First-principles data

| Formula | Symmetry | System | Functional | Result |
|---|---|---|---|---|
| TiSe5 | Cmcm | -1.2% biaxial strain in the (010) plane | PET-MAD-S 1.6+D3(BJ) (machine-learned potential) | elastic strain energy 2.798 meV per atom; mean in-plane stress (negative in compression) -1.545 GPa |
| WSiC2 | R3m | +0.8% uniaxial strain along [1-100] | r²SCAN | volume per atom 11.7 Å³/atom |
| NaZnSb (sodium zinc antimonide) | P4/nmm | biaxially strained by +3% in the (001) plane | MACE-MPA-0 (machine-learned potential) | elastic strain energy 7.358 meV per atom; mean in-plane stress (negative in compression) 1.484 GPa |
| AlCo₂Si | Fm3̄m | spins antiparallel between neighbouring (110) planes | HSEsol | volume per atom 10.5 Å³/atom |